PBEsol, with HSE06's band energies gives ordered Cd$_{0.5}$Zn$_{0.5}$Te [I-42d] (carriers: holes) a hole mobility along the highest-mobility axis (full matrix elements) of 130 cm²/(V s), an in-plane hole mobility (ab plane of a tetragonal, trigonal or hexagonal crystal) of 130 cm²/(V s), a hole mobility parallel to the c axis of a uniaxial crystal of 130 cm²/(V s), a product of the hole mobility and the 3/2 power of the relative DOS effective mass of 64 cm²/(V s), a τ$_{m}$ (holes) of 38 fs and an absolute value of the Seebeck coefficient S at p = 10¹⁸ cm⁻³ (p-type, same model) of 430 μV K⁻¹.